{"formula": "α-quartz GeO2", "sg": "P3121", "case": "interstitial H, charge +1, atom: O with 1 H at 1.00 Å and 2 Ge at 1.88 to 1.90 Å, 1.0 Å from the defect", "xc": "r²SCAN", "QTAIM atomic charge of O in the ground state [e]": -1.30, "Bader charge difference Δq of O (defective minus pristine crystal) [e]": -0.04}
{"formula": "α-Al2O3", "sg": "R-3c", "case": "interstitial O, charge 0", "xc": "r²SCAN", "Bader atomic charge at a single O site (distance to defect centre: 0.0 Å) [e]": -0.89, "Bader atomic charge at a single O site (distance to defect centre: 1.5 Å) [e]": -0.89, "Bader atomic charge at a single Al site (distance to defect centre: 1.8 Å) [e]": 2.52, "Bader atomic charge at a single Al site (distance to defect centre: 1.9 Å) [e]": 2.51, "Bader atomic charge at a single O site (distance to defect centre: 2.2 Å) [e]": -1.65, "Bader atomic charge at a single Al site (distance to defect centre: 2.3 Å) [e]": 2.52}
{"formula": "dimer-reconstructed Si0.5Ge0.5(100) bearing OH on Si and H on Ge in all dimers, in an alternating left-right pattern along the row", "case": "surface O atom (bonded to Si, and to Hf of the adsorbate; level with the adsorbate-free surface's top heavy atom) beside the adsorbed product of the step O-H* + HfCl4 → O-HfCl3* + HCl, coverage 0.82 per nm²", "xc": "r2SCAN on r2SCAN+rVV10 geometries", "remark": "one random arrangement of the alloy; the product may have lower forms", "atoms-in-molecules (AIM) charge on O in the ground state [e]": -1.41, "QTAIM charge of O in the presence of the core hole, including the hole's charge [e]": -0.84}
{"formula": "OH-terminated m-HfO2(-111) (terminal OH: 2.3 nm⁻², bridging OH: 2.3 nm⁻²)", "case": "O atom (in C3H9HfO3; bonded to C and Hf) of the adsorbed product of the step O-H* + Hf(OMe)4 → O-Hf(OMe)3* + MeOH, coverage 0.76 per nm²", "xc": "r2SCAN on r2SCAN+rVV10 geometries", "remark": "the product may have lower forms", "atoms-in-molecules (AIM) charge on O in the ground state [e]": -1.25, "QTAIM charge of O in the presence of the core hole, including the hole's charge [e]": -0.70, "screening electrons gained by the adsorbate with the core hole (Bader count, which overstates charge transfer)": 0.23}
{"formula": "InGaZnO4", "sg": "P2/m", "case": "Al on Zn's site next to Li on Zn's site, Ga and Zn ordered in rows, charge 0, atom: O with 2 Ga at 1.87 to 2.03 Å, 1 Li at 1.96 Å and 1 Zn at 1.96 Å, 2.0 Å from the defect", "xc": "r²SCAN", "QTAIM atomic charge of O in the ground state [e]": -1.32, "Bader charge difference Δq of O (defective minus pristine crystal) [e]": -0.02}
{"formula": "low-cristobalite SiO2 (101) facet terminated by single silanols at 4.9/nm²", "case": "surface O atom (bonded to Si, and to Hf of the adsorbate; 0.3 Å below the adsorbate-free surface's top heavy atom) beside the adsorbed product of the step O-HfCl3* + NH3 → O-HfCl2(NH2)* + HCl (earlier: HfCl4 binds at O-H and loses Cl as HCl), coverage 0.61 per nm²", "xc": "r2SCAN on r2SCAN+rVV10 geometries", "remark": "the product may have lower forms", "atoms-in-molecules (AIM) charge on O in the ground state [e]": -1.44, "QTAIM charge of O in the presence of the core hole, including the hole's charge [e]": -0.82}
{"formula": "adsorbate-free Cu(111)", "case": "O atom (in C4FeO4; bonded to C; one of 4 alike) of reacted Fe(CO)5 (split into C4FeO4 (on Cu) and CO (on Cu)), coverage 1.14 per nm²", "xc": "r2SCAN on r2SCAN+rVV10 geometries", "remark": "other products may be lower", "atoms-in-molecules (AIM) charge on O in the ground state [e]": -1.16, "QTAIM charge of O in the presence of the core hole, including the hole's charge [e]": -0.75, "screening electrons gained by the adsorbate with the core hole (Bader count, which overstates charge transfer)": 0.82, "highest minus lowest initial-state O 1s core-level shift (CLS) among like atoms [eV]": 0.21}
{"formula": "Ru(0001)-(2×2) with 0.25 ML of O in hcp sites", "case": "O atom (bonded to C, and to Ru of the surface; accepting an H bond from O) of intact adsorbed acetylacetone (enol), coverage 0.99 per nm²", "xc": "r2SCAN on r2SCAN+rVV10 geometries", "atoms-in-molecules (AIM) charge on O in the ground state [e]": -1.19, "QTAIM charge of O in the presence of the core hole, including the hole's charge [e]": -0.75, "screening electrons gained by the adsorbate with the core hole (Bader count, which overstates charge transfer)": 0.68}
{"formula": "rutile TiO2", "sg": "P42/mnm", "case": "Hf on Ti's site, charge 0, atom: O with 2 Ti at 1.94 to 1.95 Å and 1 Hf at 2.05 Å, 2.1 Å from the defect", "xc": "r²SCAN", "QTAIM atomic charge of O in the ground state [e]": -1.21, "Bader charge difference Δq of O (defective minus pristine crystal) [e]": -0.04}
{"formula": "one additional O atom incorporated in an amorphous Ti37Al27C36 matrix", "case": "in one cell, at the highest saddle of the easiest endless path, with nearby atoms Al 1.75, Al 1.79, Ti 1.98 Å away", "xc": "r²SCAN", "remark": "a learned potential made the glass", "AIM charge of O [e]": -1.67, "approximate partial atomic volume of oxygen [Å^3]": 4.5, "largest displacement magnitude among host atoms (on Al) [Å]": 0.69}
{"formula": "beta-Ga2O3", "sg": "C2/m, no. 12", "case": "oxygen self-interstitial complexed with the oxygen self-interstitial (O_i–O_i), charge -2, atom: O with 4 Ga at 1.92 to 2.19 Å and 1 O at 2.25 Å, 2.3 Å from the defect", "xc": "r²SCAN", "QTAIM atomic charge of O in the ground state [e]": -1.30, "Bader charge difference Δq of O (defective minus pristine crystal) [e]": 0.01}
{"formula": "(0001)-oriented β-Si3N4 with surface concentrations of 6.0 × 10¹⁴ OH/cm² and 6.0 × 10¹⁴ NH/cm²", "case": "surface O atom (bonded to Si, and to Si of the adsorbate; accepting an H bond from N; level with the adsorbate-free surface's top heavy atom) beside the adsorbed product of the step O-H* + SiMe3(NMe2) → O-SiMe3* + HNMe2, coverage 0.67 per nm²", "xc": "r2SCAN on r2SCAN+rVV10 geometries", "remark": "the surface is metastable, as it has a lower form; the product may have lower forms", "atoms-in-molecules (AIM) charge on O in the ground state [e]": -1.65, "QTAIM charge of O in the presence of the core hole, including the hole's charge [e]": -0.94}
{"formula": "monoclinic ZrO2", "sg": "P21/c, no. 14", "case": "aluminum at the zirconium position complexed with a hydrogen interstitial (Al_Zr–H_i), charge 0", "xc": "r²SCAN", "Bader atomic charge at a single O site (distance to defect centre: 3.0 Å) [e]": -1.43, "Bader atomic charge at a single O site (distance to defect centre: 3.1 Å) [e]": -1.30, "Bader atomic charge at a single Zr site (distance to defect centre: 3.1 Å) [e]": 2.65, "O Bader charge (mean of 2 atoms, 3.2 Å from defect centre) [e]": -1.33, "Bader atomic charge at a single Zr site (distance to defect centre: 3.3 Å) [e]": 2.65, "Bader atomic charge at a single O site (distance to defect centre: 3.5 Å) [e]": -1.37}
{"formula": "bare NiAl(110)", "case": "O atom (bonded to C; O-C 1.15 Å; one of 2 alike) of intact adsorbed Co(CO)3(NO), coverage 1.08 per nm²", "xc": "r2SCAN on r2SCAN+rVV10 geometries", "atoms-in-molecules (AIM) charge on O in the ground state [e]": -1.13, "QTAIM charge of O in the presence of the core hole, including the hole's charge [e]": -0.73, "screening electrons gained by the adsorbate with the core hole (Bader count, which overstates charge transfer)": 0.86, "highest minus lowest initial-state O 1s core-level shift (CLS) among like atoms [eV]": 0.12}
{"formula": "rutile SnO2", "sg": "P42/mnm", "case": "Sb on Sn's site next to a vacancy of Sn, charge -3", "xc": "r²SCAN", "O Bader charge (mean of 2 atoms, 1.4 Å from defect centre) [e]": -1.24, "average Bader charge of 2 O atoms 2.6 Å from the defect center (lower-valued of 2 types at that distance) [e]": -1.30, "average Bader charge of 2 O atoms 2.6 Å from the defect center (higher-valued of 2 types at that distance) [e]": -1.17, "Bader atomic charge at a single Sn site (distance to defect centre: 3.3 Å) [e]": 2.57, "O Bader charge (mean of 2 atoms, 3.4 Å from defect centre) [e]": -1.29, "O Bader charge (mean of 2 atoms, 3.6 Å from defect centre) [e]": -1.24}
{"formula": "bixbyite In2O3", "case": "phosphorus at the oxygen position (P_O), charge +1", "xc": "r²SCAN", "Bader atomic charge at a single O site (distance to defect centre: 1.7 Å) [e]": -1.41, "Bader atomic charge at a single In site (distance to defect centre: 2.3 Å) [e]": 1.63, "In Bader charge (mean of 2 atoms, 2.5 Å from defect centre) [e]": 1.77, "O Bader charge (mean of 2 atoms, 3.0 Å from defect centre) [e]": -1.28, "Bader atomic charge at a single O site (distance to defect centre: 3.1 Å) [e]": -1.28, "Bader charge on a single In atom at 3.3 Å from the defect centre, the lower of 2 distinct values there [e]": 1.87}
{"formula": "one additional O atom incorporated in an amorphous Ta36Si14N50 matrix", "case": "in one cell, at the most stable site, with nearby atoms Si 1.73, Ta 2.00, Ta 2.64 Å away", "xc": "r²SCAN", "remark": "a learned potential made the glass", "AIM charge of O [e]": -1.45, "approximate partial atomic volume of oxygen [Å^3]": -2.1, "largest displacement magnitude among host atoms (on Ta) [Å]": 0.83}
{"formula": "zinc oxide ZnO", "case": "indium at the zinc position complexed with a zinc vacancy defect (In_Zn–Vac_Zn), charge -1", "xc": "r²SCAN", "Bader atomic charge at a single O site (distance to defect centre: 1.5 Å) [e]": -1.23, "Bader atomic charge at a single O site (distance to defect centre: 1.9 Å) [e]": -1.26, "O Bader charge (mean of 2 atoms, 2.8 Å from defect centre) [e]": -1.27, "Zn Bader charge (mean of 2 atoms, 2.9 Å from defect centre) [e]": 1.26, "O Bader charge (mean of 2 atoms, 3.2 Å from defect centre) [e]": -1.24, "Bader atomic charge at a single O site (distance to defect centre: 3.5 Å) [e]": -1.28}
{"formula": "amorphous Al2O3 between Mo(110) electrodes with 6.2 more O per nm²", "case": "O atom (bonded to 4 Al at 1.82 to 2.14 Å; 4.4 Å into the amorphous Al2O3 from the electrode's outer plane) in a stack", "xc": "r²SCAN", "remark": "one small model of the interface; the stack has a lower, rebuilt form", "oxygen net charge from Bader partitioning of the ground-state density [e]": -1.75, "change in the atom's electron count on creating its core hole, for bands within about 1 eV of the Fermi level": 0.00}
{"formula": "gaseous hexafluoroacetylacetone (enol) (Hhfac)", "case": "O atom (bonded to H and C; donating an H bond to O), isolated molecule", "xc": "r2SCAN on r2SCAN+rVV10 geometries", "atoms-in-molecules (AIM) charge on O in the ground state [e]": -1.20, "QTAIM charge of O in the presence of the core hole, including the hole's charge [e]": -0.72}
{"formula": "TiAlN2", "sg": "I41/amd", "case": "O migration by the interstitial mechanism, at rest O takes a site of N and pushes that atom out, at the highest saddle for diffusion in three dimensions, O next to 1 N and 1 Al, host N displaced off the lattice sites", "xc": "r²SCAN", "partial charge on oxygen from Bader analysis [e]": -1.08, "Bader atomic volume of oxygen [Å^3]": 8.1}
{"formula": "HfZrO4", "sg": "Pc", "case": "Al on Zr's site next to Al on Zr's site, polar orthorhombic phase, Hf and Zr in alternate (001) planes, charge -2, atom: O with 1 Al at 1.85 Å and 2 Hf at 2.01 to 2.13 Å, 1.8 Å from the defect", "xc": "r²SCAN", "QTAIM atomic charge of O in the ground state [e]": -1.39, "Bader charge difference Δq of O (defective minus pristine crystal) [e]": -0.05}
{"formula": "zircon-type ZrSiO4", "case": "oxygen vacancy defect (Vac_O), charge 0, atom: O with 1 Si at 1.65 Å and 2 Zr at 2.14 to 2.24 Å, 2.4 Å from the defect", "xc": "r²SCAN", "remark": "the vacancy's electrons may be shared out unevenly", "QTAIM atomic charge of O in the ground state [e]": -1.49, "Bader charge difference Δq of O (defective minus pristine crystal) [e]": -0.01}
{"formula": "bare Mo(110)", "case": "O atom (bonded to C and Hf, and to Mo of the surface; one of 3 alike) of intact adsorbed Hf(OMe)4, coverage 0.89 per nm²", "xc": "r2SCAN on r2SCAN+rVV10 geometries", "atoms-in-molecules (AIM) charge on O in the ground state [e]": -1.22, "QTAIM charge of O in the presence of the core hole, including the hole's charge [e]": -0.76, "screening electrons gained by the adsorbate with the core hole (Bader count, which overstates charge transfer)": 0.57, "highest minus lowest initial-state O 1s core-level shift (CLS) among like atoms [eV]": 0.17}
{"formula": "Rh", "sg": "Fm-3m, no. 225", "case": "oxygen interstitial (O_i), 108-site supercell", "xc": "r²SCAN", "partial charge on oxygen from Bader analysis [e]": -0.85, "d_min(O-Rh) [Å]": 1.91, "nearest-neighbour coordination of oxygen": 4, "trace of the relaxation volume tensor [Å^3]": 11.9, "hydrostatic component of the elastic dipole, Tr(P)/3 [eV]": 20.9}
{"formula": "Ir(111), with a quarter layer of O in fcc hollows (2×2)", "case": "surface O atom (bonded to Ir, and to C of the adsorbate; 0.8 Å above the adsorbate-free surface's top heavy atom) beside reacted dicobalt hexacarbonyl tert-butylacetylene (split into C10H10Co2O4 (on Ir), CO (on Ir and O) and CO2 (with O from the slab, with no bond to the surface)), coverage 0.98 per nm²", "xc": "r2SCAN on r2SCAN+rVV10 geometries", "remark": "other products may be lower", "atoms-in-molecules (AIM) charge on O in the ground state [e]": -1.04, "QTAIM charge of O in the presence of the core hole, including the hole's charge [e]": -0.70}
{"formula": "Si(100)-(2×1) slab with one NH2 at the same end of every dimer in a row and one H at the opposite end", "case": "O atom (in C2H4O2; bonded to H and C) of reacted acetic acid (inserted into a surface Si-Si bond), coverage 0.85 per nm²", "xc": "r2SCAN on r2SCAN+rVV10 geometries", "remark": "other products may be lower", "atoms-in-molecules (AIM) charge on O in the ground state [e]": -1.19, "QTAIM charge of O in the presence of the core hole, including the hole's charge [e]": -0.80, "screening electrons gained by the adsorbate with the core hole (Bader count, which overstates charge transfer)": 0.25}
{"formula": "W(110)/a-Al2O3/W(110) stack with 6.2 extra O atoms per nm²", "case": "O atom (bonded to 3 Al at 1.75 to 1.83 Å; 3.3 Å into the amorphous Al2O3 from the electrode's outer plane) in a stack", "xc": "r²SCAN", "remark": "one small model of the interface; the stack has a lower, rebuilt form", "oxygen net charge from Bader partitioning of the ground-state density [e]": -1.74, "change in the atom's electron count on creating its core hole, for bands within about 1 eV of the Fermi level": -0.01}